bare GaN(11-20), reaction Mg (adatom) + Ga (top layer) → Mg (top layer) + Ga (adatom) (an adatom's exchange into the top layer), 1.14 nm² supercell
functional: HSE06-D3(BJ)//r2SCAN+rVV10
remark: not checked against measurements
activation energy: 0.71 eV
reverse barrier: 1.45 eV

free-standing (001) slab of tetragonal (P42/nmc) ZrO2 with 6 cation layers, Miller indices referred to a 3.6 × 3.6 × 5.2 Å cell, under +1.5% biaxial strain, clean surfaces
functional: r2SCAN+rVV10
remark: not checked against measurements; it may have no barrier to the lower form; only metastable
tensile surface stress along the 5.16 Å in-plane lattice vector (compression negative): -1.52 N/m
transverse surface stress (90° to the 5.16 Å cell axis, tensile > 0): -1.51 N/m
absolute in-plane shear surface stress parallel to the 5.16 Å cell edge: 3.91 N/m

amorphous SiO2 with 4.1 OH/nm², reaction O-[C5H13O2Si]* + Ru(EtCp)2 → O-Ru(EtCp)* + [C5H13O2Si]EtCp (Ru(EtCp)2 = bis(ethylcyclopentadienyl)ruthenium) at a full inhibitor layer of trimethoxy(propyl)silane (bound by Si(nPr)(OMe)3 + H* → SiC5H13O2* + CH4O; 2.8 per nm²), less one molecule per cell,, 1.45 nm² slab cell, gas phase at 10 Pa
functional: transition-state theory on ωB97M-V//r2SCAN+rVV10
remark: not checked against measurements; from a constrained structure, not a true saddle; one patch of a glass that a learned potential made; the slab has a lower form; with estimated vibrations
log k (base 10, k in s⁻¹) for the surface reaction from the adsorbed state at 250 °C: -41.3

an extra Nb atom in amorphous Ta36Si14N50, relaxed from the largest voids, mean over sites
functional: PBEsol on r2SCAN geometries
remark: the same calculation in r2SCAN missed its lab check; a learned potential made the glass; the glass settled further at some sites; some hops end in hardly any well; single hops understate the barrier to diffusion
lowest single-hop migration barrier: 1.51 eV
solution energy at the transition state of the lowest-barrier hop (bulk Nb reference): 0.89 eV